DFT results

γ-InSe (R3m) with P on 2% of the Se sites (3.4×10²⁰ cm⁻³), bulk layered crystal, periodic array of neutral dopants, site beside 3 In (in its layer's lower half, along z), at the undoped r2SCAN+rVV10 lattice, a competing form, moved to the site beside 3 In (in its layer's upper half, along z), site symmetry 3m; r²SCAN+rVV10 (remark: not checked against measurements); total energy relative to the favored structure with 3m site symmetry: 0.01 eV; average first-shell distance around phosphorus: 2.513 Å; displacement of the P atom from its ideal lattice site: 0.06 Å